Simulation summary

diffusion of the pair of substitutional W and a vacancy on Al sites along the Σ5 (310)[001] symmetric tilt grain boundary in CsCl-type RhAl; GGA-PBEsol (remark: not checked against measurements; not relaxed in its magnetic state); E_segr vs the same defect in bulk RhAl (<0 = bound) -1.29 eV